LAK on r2SCAN geometries gives an In atom (bonded to 5 O at 2.09 to 2.35 Å) in low-density non-crystalline InGaZnO4 (mass density 5.24 g/cm³) (undefected host, quenched structure no. 7) (remark: such values missed their lab check, which had only other elements; a learned potential made the glass; the sign means little, as η is near 1) a nuclear quadrupole interaction constant C_Q(¹¹⁵In) of -224 MHz.